First-principles data

Compound	Space group	Case	Method	Remark	Result
CH3CH2I* → CH3CHI* + H* on Ir(111) at a MeCp precoverage of 1.9 nm⁻²	-	lateral cell area: 1.61 nm²	r2SCAN+rVV10//rev-vdW-DF2	the same calculation in rev-vdW-DF2 missed its lab check on clean surfaces' barriers; the barrier may be too high, as the path starts above the reactants' lowest state; the clean surface's cell may differ in width	energy of the transition state less that on the clean surface, both relative to the gas 0.50 eV
dissociation of adsorbed CH2CNH into adsorbed CH2CN and H on Ni/Si-terminated NiSi(010) (b < a < c setting)	-	-	rev-vdW-DF2	-	N-H distance in the transition state (breaking bond) 1.50 Å; magnitude of the transition state's imaginary frequency (rigid slab) 1053 cm-1; net Bader charge on the adsorbate in the transition state -1.78 e; zero-point correction to the forward barrier -0.20 eV
diplatinum silicide (Pt2Si)	I4/mmm	free-standing 0.81 nm thick (112) film, 4-layer slab at 300 K, current in the [11-1] direction	r2SCAN meta-GGA	not checked against measurements	ballistic conductance per width (Fermi level shifted by -0.2 eV) 8.81 G₀/nm; ballistic conductance per width (Fermi level shifted by -0.1 eV) 8.70 G₀/nm; ballistic conductance per width (Fermi level shifted by +0.1 eV) 8.88 G₀/nm; ballistic conductance per width (Fermi level shifted by +0.2 eV) 9.06 G₀/nm
clean Si(100)-p(2×2) with buckled dimers	-	reacted MoCl5 (split into Cl3Mo (on Si) and 2 × Cl (on Si)), adsorbed at a surface density of 0.85 × 10¹⁴ per cm²	r2SCAN on r2SCAN+rVV10 geometries	other products may be lower	shift of the vacuum level by the adsorbate (relative to the adsorbate-free surface) 0.51 eV
1L CuBiP2S6 (CuInP2S6 prototype)	-	in a form with the mobile ion in the middle plane, moved towards the phosphorus, on the polar form's lattice	r2SCAN+rVV10	not checked against measurements	energy relative to the polar form 227.15 meV per 10-atom cell
ruthenium monosilicide (RuSi)	Pm-3m	Be diffusing interstitially	r2SCAN meta-GGA	-	Bader charge of Be (at the transition state) 1.52 e; magnetic moment of Be (at the transition state) 0 μB; relaxation volume (at the transition state) 14.5 Å³; shortest Be-Si distance (at the transition state) 1.97 Å; shortest Be-Ru distance (at the transition state) 2.00 Å
trinickel silicide (Ni3Si)	Pm-3m	interstitial P (P(i)), p(PH3) = p(H2) = 1 bar, assuming no compound formation	RPBE on rescaled r2SCAN geometries	not checked against measurements; the small cell strains the interstitial, raising its energy	log10 of the solubility in P atoms per host atom (100 °C) -33.3; log10 of the solubility in P atoms per host atom (400 °C) -17.9; log10 of the solubility in P atoms per host atom (800 °C) -10.7
monoclinic HfO2	P21/c	Y on Hf's site next to interstitial H, charge +1, spin 1/2, about C1 symmetry, nucleus: O with 3 Hf at 2.04 to 2.16 Å, 2.71 Å from the atom with the most spin	DD-PBE0 on HSE06 geometries	-	isotropic ¹⁷O hyperfine coupling a -12.2 MHz; axial ¹⁷O hyperfine coupling b (A∥ = a + 2b) -13.4 MHz; quadrupole coupling eQVzz/h of ¹⁷O -1.46 MHz; net spin on the atom (in its Voronoi cell) 0.078 electrons
Hf0.5Zr0.5O2 in the tetragonal P42/nmc phase with 3.12% aluminum and 3.12% phosphorus substitution on the cation sublattice	-	relaxed lattice parameters and positions (zero stress), one Hf15Zr15AlPO64 SQS, no configurational averaging	DFT-LDA	the same calculation in r2SCAN+rVV10 missed its lab check; the cell is held, and may deform if free	mean static permittivity (at fixed strain) 44.6; lowest principal static permittivity (at fixed strain) 24.2; middle principal static permittivity (at fixed strain) 46.0; highest principal static permittivity (at fixed strain) 63.5
silica (SiO2)	P42/mnm	rutile-type, [100] uniaxial tension, all other stress components relaxed	r2SCAN meta-GGA	-	Young's modulus (at small strain) 339 GPa
ruthenium (Ru)	P63/mmc	randomly placed Ag atoms on Ru sites, concentration of 3.1 per 100 host sites, no thermal vibrations, isotropic average	r2SCAN + Kubo-Greenwood on PBEsol geometries	-	residual resistivity 12.2 μΩ cm; residual resistivity per defect concentration 3.9 μΩ cm per % of sites
polar orthorhombic (Pca21) HfO2 with La on 6.25% of the cation sites and compensating vacancies on 1.56% of the O sites, with the dopants filling adjacent cation planes in turn, normal to the polar phase's b axis	-	homogeneous switching via polar/spacer layer exchange, stress-free Hf30La2O63 cell	r2SCAN+rVV10	not checked against measurements; another path to the same state is lower	switching barrier 97.3 meV per formula unit
platinum dialuminide (PtAl2)	Fm-3m	Li diffusion by exchange with a vacancy, substitutional on the Al site, paired with an Al vacancy, chemical potentials limited by the elemental phases or spontaneous vacancy formation, competing compounds neglected	PBEsol on r2SCAN geometries	the same calculation in r2SCAN missed its lab check; diffusion in real samples may be far faster	activation energy of diffusion with equilibrium vacancies (Pt-rich) 2.12 eV; activation energy of diffusion with equilibrium vacancies (Al-rich) 3.41 eV
monoclinic HfO2(001) film with TaN(001) top and bottom electrodes	-	N atom (bonded to 3 Ta at 2.06 to 2.68 Å and 2 Hf at 2.10 to 2.15 Å; 0.8 Å from the defect's centre; 1.5 Å into the monoclinic HfO2(001) from the electrode's outer plane) at an O vacancy (1.9 Å into the monoclinic HfO2(001) from the electrode's outer plane) in a stack	LAK ΔSCF on r2SCAN geometries	atoms' shifts narrowly missed their lab check; one small model of the interface; the stack has a lower, rebuilt form; atoms move off their sites	core-level N 1s binding-energy shift (relative to the same atom without the defect) -0.85 eV
amorphous Ga-Zn-O with Ga:Zn = 2:1	-	Zn atom (with a share of the trapped electrons; neighbours O at 1.90, 1.97 and 2.03 Å; nearest metal Ga at 2.46 Å; 1.51 Å from the defect) at an O vacancy (charge 0; the missing O was bonded to 2 Ga and 1 Zn; nearest metals Zn at 1.5 Å, Ga at 1.6 Å, Ga at 1.8 Å, Ga at 3.1 Å and Ga at 3.3 Å)	HSE06 on r2SCAN geometries	such values missed their lab check; a learned potential made the glass; the sign means little, as η is near 1	quadrupole coupling C_Q of ⁶⁷Zn 15.8 MHz; field-gradient asymmetry η 0.98
interstitial Co impurity in hydrogenated silicon carbonitride dielectric (amorphous SiCN:H, [H] = 21 at.%)	-	in charge state +2, EF = (E_VBM + E_CBM)/2, averaged over the most favourable site per cell	PBEsol on r2SCAN geometries	not checked against measurements; the glass is a bond-switching model; the guest binds to a flaw of the glass in some cells; the glass settled further in some cells; this method may prefer other sites	solution energy (against bulk Co) 2.68 eV; solution energy (against a free Co atom) -3.14 eV